Computed values

hybrid DFT (HSE06) gives NiCr5S8 [P2/m] a calculated spin-resolved band gap (one channel) of 2.24 eV.

DFT (r2SCAN) predicts that Sr4Sn3O10 [I4/mmm] has an electron mass m* in the basal (ab) plane of 0.29 m₀ and an effective electron mass in the c direction of 0.53 m₀.

DFT (r2SCAN) gives V₆CoRh₅ intermetallic [Immm, no. 71] a plasma energy of 4.55 eV, a root mean square (RMS) electron velocity on the Fermi surface of 3.28 ×10⁵ m/s, a figure of merit ρ0λ of 8.78 ×10⁻¹⁶ Ω m², a lowest Drude plasma frequency of 4.14 eV, a largest principal plasma frequency of 5.04 eV and a resistivity–mean free path product along the best axis of 6.82 ×10⁻¹⁶ Ω m².

r2SCAN+U+rVV10 gives the potassium titanium tin chloride KTiSn₂Cl₈ [P2/m, no. 10] an EFG Vzz (K) of -1.68 ×10²¹ V/m², an EFG asymmetry parameter η at the K site of 0.33, a K quadrupolar coupling magnitude of 2.44 MHz, a highest-frequency K NQR line of 1.24 MHz, an EFG Vzz (Ti) of 6.94 ×10²¹ V/m² and an EFG asymmetry parameter η at the Ti site of 0.04.